First-principles data

| crystal | space group | system | theory | result |
|---|---|---|---|---|
| 4H-SiC | P63mc | Be on C's site, 4H polytype, charge +2, on the C site with 4 Si at 1.89 Å, atom: Be with 3 C at 1.83 to 1.84 Å and 6 Si at 2.20 to 2.44 Å, part of the defect | r²SCAN | ground-state q_Bader(Be) 1.52 e |
| Ti₂CN | No. 141 | Be in an interstitial position (Beᵢ), ordered phase of the alloy | r²SCAN | q_Bader(Be) 1.61 e; atomic magnetic moment of beryllium 0 μ_B; defect relaxation volume 8.8 Å^3; d_min(Be-N) 1.70 angstrom; d_min(Be-C) 1.83 angstrom; d_min(Be-Ti) 2.10 angstrom |